HSE06 on r2SCAN geometries gives Si3Ge (P-4m2) with Sb on 2.08% of the Si sites (7.5×10²⁰ cm⁻³) (ordered alloy, periodic array of neutral dopants, site beside 2 Si and 2 Ge, at the undoped r2SCAN lattice, site symmetry mm2, no spin-orbit coupling) (remark: this method missed its lab check; another form is close in energy, and other methods may prefer it; the sampled k-points may miss some valleys) a m*_opt (undoped host + jellium, same electron concentration) of 0.428 m_0 and an intraband plasma frequency of the pure host at equal electron doping with a homogeneous neutralizing background of 1.56 eV. r2SCAN+rVV10 predicts that wurtzite AlN with Mg on 16.7% of the cation sites and Ta on 8.33% of the cation sites (stress-free, one quasi-random Al36Mg8Ta4N48 cell) has a Bader charge of Al (average) of 2.50 e, a Bader charge of Mg (average) of 1.70 e, a Bader charge of Ta (average) of 2.50 e and a Bader charge of N (average) of -2.36 e. rev-vdW-DF2 predicts that C2H5* → CH3* + CH2* on Ir(211) (remark: not checked against measurements) has a reaction energy E_rxn, non-interacting separate adsorbates of -0.46 eV. PBEsol ΔSCF on r2SCAN+rVV10 geometries gives a surface Si atom (bonded to 4 O; 1.7 Å below the surface's top heavy atom; one of 7 alike) of amorphous SiO2 surface with OH at an areal density of 4.1 nm⁻² (remark: its lab check passed, but had no case like this; one small patch, and a learned potential made the glass; the surface is metastable, as it has a lower form) a Si 2p3/2 BE (vs. E_vac, one-point calibration to experiment) of 108.63 eV and a Si 2p3/2 relative binding energy (substrate line set to zero) of 0.04 eV. HSE gives a nitrogen-on-aluminum antisite defect (N(Al)) in AlN (aluminum nitride) (charge -3, spin 1/2, about C1 symmetry, nucleus: Al with 4 N at 1.83 to 1.90 Å, 3.64 Å from the atom with the most spin) (remark: the isotropic part lacks core polarization) a smallest-magnitude principal value of the ²⁷Al hyperfine tensor of 4.23 MHz, a principal ²⁷Al hyperfine coupling of second-largest magnitude of 4.67 MHz and a largest-magnitude principal value of the ²⁷Al hyperfine tensor of 5.86 MHz. ωB97M-V//r2SCAN+rVV10 predicts that the reaction Al* + 3 F* + Zn(C2H5)2(g) → Al vacancy + AlF2(C2H5)(g) + ZnF(C2H5)(g) at a top Al atom (originally bonded to 4 F and 2 O) on a-AlOF (in a rebuilt form of the surface, 1.39 nm² cell) (remark: r2SCAN+rVV10 missed its lab check on which materials etch; one site of one small amorphous model) has an overall reaction energy per atom removed of 5.93 eV. ωB97M-V//ωB97X-D3(BJ) predicts that gaseous CdH⁻ (anion of: cadmium monohydride) has a spin degeneracy of the electronic ground state of 1. scalar-relativistic r2SCAN predicts that a neutral Si atom interacting with a neutral Sc atom in vacuum (lowest electronic state found, classical scattering by the repulsive part of the potential, Sc striking Si at rest, by laboratory energy) (remark: not checked against measurements) has a nuclear contribution to the stopping cross section at 260 eV of 400 eV Å², a nuclear contribution to the stopping cross section at 780 eV of 680 eV Å², a nuclear contribution to the stopping cross section at 2601 eV of 984 eV Å² and a nuclear contribution to the stopping cross section at 7802 eV of 1300 eV Å². CCSD(T)//ωB97X-D3(BJ) gives the reaction SnBr4(g) + e⁻ → SnBr3⁻(g) + Br(g) (remark: not checked against measurements) a minimum energy thermochemically required for the reaction at 0 K of -1.10 eV. r2SCAN-D4/SMD//B3LYP-D4 gives the aqueous cleavage of the Si-N bond of SiF3-NHSiH3 (a cluster model of silicon nitride) by OH⁻ (3 further explicit waters, etchant at 1 mol/L, associative path) (remark: this method missed its lab check; ωB97M-V's Si-N barriers are far below those from measured etch rates) a ΔG‡(25 °C, largest rise from reactants or any earlier minimum) of 49.5 kJ/mol and a log₁₀(k_TST/s⁻¹) per bond (25 °C, [etchant] = 1 M) of 4.1. r2SCAN+rVV10 predicts that one CH4 molecule in methylated silica glass (SiCOH) with three Si atoms per methyl group (simulation cell Si30C10O55H30) (at one cell's lowest site, centred 2.52 Å from the nearest atom of the undisturbed glass, closest contact H to H 2.38 Å, at rest) (remark: the glass is a bond-switching model) has a harmonic wavenumber ν̃ of the 7th highest guest mode in a rigid glass matrix of 1320 1/cm, a harmonic wavenumber ν̃ of the 8th highest guest mode in a rigid glass matrix of 1310 1/cm, a harmonic wavenumber ν̃ of the 9th highest guest mode in a rigid glass matrix of 1310 1/cm, a harmonic wavenumber ν̃ of the 10th highest guest mode in a rigid glass matrix of 200 1/cm, a harmonic wavenumber ν̃ of the 11th highest guest mode in a rigid glass matrix of 170 1/cm and a harmonic wavenumber ν̃ of the 12th highest guest mode in a rigid glass matrix of 130 1/cm. GGA-PBEsol predicts that fluorite-type NiSi2 (r2SCAN structure) has a specific Sharvin conductance, (001) plane of 0.543 ×10¹⁵ S/m², a specific Sharvin conductance, (110) plane of 0.575 ×10¹⁵ S/m² and a specific Sharvin conductance, (111) plane of 0.613 ×10¹⁵ S/m². r2SCAN+rVV10 gives rutile SnO2(110) pre-fluorinated to 4.7 terminal and 4.7 bridging F per nm², with 1.6 HF per nm² subsequently adsorbed (1.29 nm² cell) (remark: sensitive to the slab's thickness) a ΔE_vac vs. the unmodified surface (referenced to the potential deep in the slab) of -0.01 eV. rev-vdW-DF2 predicts that the reaction BHF2* → BHF* + F* on W(110) (remark: this method missed its lab check) has a barrier height from the adsorbed reactant to the transition state of 0.29 eV and an apparent activation barrier, referenced to the gas-phase reactant of -0.93 eV. r²SCAN gives silicon replacing gallium (Si(Ga)) in GaN (gallium nitride) (charge +1, C3v symmetry, local vibrational mode: the 2nd highest of 5, mostly of atoms other than the defect's Si) (remark: may lie within the host's longitudinal optical band) a harmonic frequency ω of 772 1/cm, a harmonic LVM frequency ω with ³⁰Si instead of ²⁸Si as the defect Si atom of 772 1/cm and a harmonic vibrational frequency with one ¹⁴N atom 1.78 Å from the defect's Si replaced by ¹⁵N of 758 1/cm. GGA-PBEsol predicts that Pd_6 cluster on hydroxylated α-Al2O3(0001) with 15.3 bridging OH groups per nm² (lowest form found, unreacted with the surface) (remark: the same calculation in r2SCAN+rVV10 missed its lab check; may include a change of the surface itself; a cluster changed between flat and heaped in this method; the flat form may be barely stable, or a saddle; the flat form isn't level) has an Eb = [n E_adatom/slab − E_cluster/slab − (n − 1) E_slab]/n of 1.26 eV, an E_(N−1) + E1 − EN (adsorbed clusters and isolated adatom) of 1.70 eV, an E/atom above the bulk metal of 1.86 eV, an average energy per atom needed to remove all atoms of the cluster from the surface to vacuum as free atoms of 2.59 eV, a splitting energy into 4-atom + 2-atom adsorbed clusters of 2.94 eV and a splitting energy into 3-atom + 3-atom adsorbed clusters of 3.37 eV. DD-PBE0 on HSE06 geometries predicts that Cu on Zn's site next to N on O's site in wurtzite ZnO [P63mc] (charge 0, spin 1, about C1 symmetry, nucleus: O with 4 Zn at 1.96 to 1.99 Å, 3.72 Å from the atom with the most spin) has an isotropic hyperfine parameter a for ¹⁷O of -2.82 MHz, a ¹⁷O dipolar hyperfine coupling T (A∥ = a_iso + 2T) of -2.64 MHz, an oxygen-17 quadrupole coupling constant (QCC) of -0.63 MHz and a spin density integrated over the atom's Voronoi cell of 0.027 electrons. r2SCAN ΔSCF gives an O atom (of a hydroxyl; neighbours Ga at 1.92 Å (which has 4 O), In at 2.21 Å (5 O); H at 0.992 Å; 0.99 Å from the defect) at interstitial H (charge -1; as a hydroxyl; nearest metals Ga at 2.5 Å, Zn at 2.7 Å, In at 2.8 Å, In at 3.1 Å and In at 3.1 Å) in amorphous InGaZnO4 of low density (4.75 g/cm³) (remark: a learned potential made the glass; metals trap two of the electrons, and in HSE06 such forms are almost never as stable as charge +1; includes a lasting rearrangement of the glass; without the cell's charged background, about 0.2 eV higher per unit of positive charge) an O 1s BE shift vs. mean O BE of the defect-free film of 1.37 eV. r²SCAN predicts that TiSi2 (titanium silicide) [Fddd] (C54 structure, axes b < a < c, in compression along [010], other stresses relaxed) has a transverse strain ε⊥ orthogonal to [100] and the load under an applied compressive strain of 0.8% of 0.1 %, a transverse strain ε⊥ orthogonal to [100] and the load under an applied compressive strain of 2% of 0.4 %, a transverse strain ε⊥ orthogonal to [100] and the load under an applied compressive strain of 4% of 0.8 %, a transverse strain ε⊥ orthogonal to [100] and the load under an applied compressive strain of 6% of 1.2 %, a transverse strain ε⊥ orthogonal to [100] and the load under an applied compressive strain of 8% of 1.7 % and a transverse strain ε⊥ orthogonal to [100] and the load under an applied compressive strain of 10% of 2.3 %. ωB97M-V/SMD//B3LYP-D4 gives the first intermediate in the aqueous cleavage of the Si-O bond of Si(OH)2F-OSiH3 (a cluster model of SiO2) by HF (no further explicit waters, etchant at 1 mol/L, associative path; at this point: adduct) a Wiberg bond index of the Si–O bond to the leaving group of 0.71, an IAO partial charge of the central Si of 2.00 e and an IAO charge q(O) of the leaving atom of -1.03 e. PBEsol on r2SCAN geometries gives the coherent (111) twin boundary in ZnS (zinc sulfide) [F-43m] (a rotation twin, under 2% tensile biaxial strain in the plane) (remark: not checked against measurements) a planar fault energy of 8.3 mJ/m². HSE gives a Ge vacancy near the interface of coherently strained Si0.75Ge0.25 on a Si(001) substrate (7.6 Å into the Si0.75Ge0.25 from interface 1, at a site bonded to 2 Ge + 2 Si) (remark: one site in one model; a nearby site is lower; a lower state of another sort isn't counted; this method missed its lab check) a disproportionation energy U_eff for 2 D^q → D^(q+1) + D^(q−1), q = -1 of 0.11 eV. HSE06 + transition-state theory with r2SCAN prefactors predicts that hydrogen interstitial defect in a-Ga-Zn-O, Ga/Zn = 5/1 (174-atom sample no. 4) (remark: a learned potential made the glass; the activation energy is too high, to judge by measurements) has an activation energy for defect diffusion (charge +1, 100–400 °C) of 1.59 eV and a lg(D0 / cm² s⁻¹), charge state +1, Arrhenius fit over 100–400 °C of -0.7. GGA-PBEsol predicts that Pca2₁ Hf0.5Zr0.5O2 with 18.8% Sc on cation sites, compensated by vacancies on 4.69% of O sites (stress-free, one quasi-random Hf13Zr13Sc6O61 cell) (remark: not checked against measurements; the polar phase is strongly distorted; a more distorted form of the stress-free polar phase is lower) has a one third of the trace of the optical dielectric tensor of 5.20.